Simulation summary

* MnRhSbO6 (P42nm): r²SCAN+U calculated least direct gap 0.17 eV
* KSc2F7 (#65): r2SCAN volume 14.0 Å³/atom
* CuAcOS (P4/nmm): r2SCAN volume 18.2 Å³/atom
* ordered B2Se1.5S1.5 (#176): r²SCAN+rVV10 volume 23.0 Å³/atom
* Ca2SeI2 (#166): HSE06 calculated least direct gap 4.56 eV
* Rb2Mn3F12 (#166): r²SCAN+U (remark: the magnetic order is undecided) largest atomic moment 4.12 μB, magnetisation 0.50 T, lead of parallel spins over the best other order 0.0 meV per magnetic atom
* Na2Ni3O6 (#12): r²SCAN+rVV10 density 4.71 g/cm³, energy above competing phases -4 meV/atom, cohesive energy 4.45 eV/atom
* BeCdSi2P4 (#82): PBE volume 19.2 Å³/atom
* Ba2AgBi (#225): HSE06 calculated least direct gap 0.76 eV
* MnVF5 (#15): PBE density 3.50 g/cm³, energy above competing phases 24 meV/atom, cohesive energy 4.77 eV/atom
* TmNi2B2 (#15): PBE bulk modulus 167 GPa
* CaMn7O12 (#204): r²SCAN+rVV10 magnetic moment 1.35 μB/atom